DFT results

barium holmium tantalate (Ba2HoTaO6) in I4/m / HSE06 (remark: 4f levels left out) / calculated minimum direct energy gap: 5.20 eV
Zn2(Se2)2·11H2O in P21 / r2SCAN+rVV10 / net magnetization: 0.0 μ_B/atom